DFT results

At the PBEsol on HSE06 geometries level, the model's only Hf atom bonded to eight O in the amorphous HfO2 in a stack of HfO₂/SiO₂/strained-Si₀.₅Ge₀.₅(001) stack (Si in-plane lattice parameter) (remark: atoms' shifts narrowly missed their lab check; one small model of the interface; the alloy is an ordered stand-in; the frozen core made Hf's shifts 21% too large in test molecules) shows an initial-state Hf 4f core-level shift relative to the mean line inside amorphous HfO₂ of 0.33 eV.